Simulation summary

Task: estimate the binary-encounter-Bethe (BEB) theory on G0W0 levels//ωB97X-D3(BJ) result for gaseous Te(OH)(OtBu) (name: (tert-butoxo)(hydroxo)tellurium) (remark: not checked against measurements).
Answer: total EI cross section (70 eV) 20.5 Å², total EI cross section (100 eV) 19.9 Å², total EI cross section (200 eV) 15.8 Å², total EI cross section (500 eV) 9.24 Å² and total EI cross section (1000 eV) 5.60 Å²

Task: estimate the r²SCAN result for In on Si's site next to interstitial O in diamond cubic Si (Fd-3m) (net spin 0 μB at charge +1 and 1 μB at charge 0) (remark: one charge would lose its carrier to a band; such values missed their lab check).
Answer: ΔE_rel at q = +1, initial geometry q = 0 0.10 eV, SHR in charge state +1, from the geometry of charge state 0 7.7, accepting-mode phonon energy ħΩ for charge state +1, along the +1/0 configuration coordinate 13 meV, ΔE_rel at q = 0, initial geometry q = +1 0.22 eV, SHR in charge state 0, from the geometry of charge state +1 12 and accepting-mode phonon energy ħΩ for charge state 0, along the +1/0 configuration coordinate 17 meV